DFT results

Q: What does PBE+D2 give for In$_{2}$PCl (P$\bar{6}$m2, no. 187)?
A: The computed lowest direct bandgap is 0.638 eV.